Crystal & System & Method & min. d(N–Cu), adsorbate N to surface Cu [Å] \\
\hline
iPrNH2 adsorbed on bare Cu(111) & molecular adsorbate, areal density 1.14 nm⁻² & rev-vdW-DF2 & 2.11 \\